DFT results

- cation-terminated In0.5Ga0.5As(001)/Al2O3 heterostructure, O atom (bonded to 3 Al at 1.80 to 1.96 Å; 2.7 Å from the defect's centre; 2.6 Å into the amorphous Al2O3 from the interface) at an O vacancy (charge +2; 3.3 Å into the amorphous Al2O3 from the interface) in a stack: PBEsol ΔSCF on HSE06 geometries (remark: atoms' shifts narrowly missed their lab check; one small model of the interface; the alloy is an ordered stand-in) ΔBE (O 1s, same atom, with defect minus without) 1.46 eV, O 1s ΔBE, initial-state part (with defect minus without, same atom) 1.44 eV, O 1s ΔBE, final-state part (with defect minus without, same atom) 0.02 eV
- a free-standing (100) film of 3 cation layers cut from β (C2/m) Ga2O3, indexed on a 12.2 × 3.0 × 5.8 Å cell, bare: r²SCAN+rVV10 (remark: not checked against measurements; the k-mesh can miss a band edge) higher of the two faces' vacuum levels minus the valence band edge energy 8.23 eV, lower of the two faces' vacuum levels minus the valence band edge energy 6.18 eV, EA (higher-vacuum-level surface) 6.37 eV, electron affinity (EA) on the lower-vacuum-level side 4.32 eV, calculated band-gap energy (counting any surface states) 1.86 eV
- reaction Ru(C6H6)(chd)* → Ru(cyclo[CCHCHCHCHCH])(chd)* + H* on Ru(0001) precovered with 1.3 chd per nm², 1.59 nm² cell, chd: 1,3-cyclohexadiene: harmonic transition-state theory on r²SCAN+rVV10//rev-vdW-DF2 (remark: the same calculation in rev-vdW-DF2 missed its lab check on clean surfaces' barriers; the search may have missed a lower arrangement of the layer; any barrier to entering the layer is left out; may be too fast, as any rise to the separated fragments isn't counted) log10 of the reactive sticking coefficient at 300 °C, neglecting site blocking by the layer 0.0
- O in place of one Al atom 5.8 Å below the Al-terminated RuAl(100) surface, O relaxes off the site: RPBE on rescaled rev-vdW-DF2 geometries (remark: the same calculation in rev-vdW-DF2 missed its lab check on pure metals) energy to replace one aluminum atom with oxygen, using gaseous H2O minus H2 as the source and solid aluminum as the sink 5.17 eV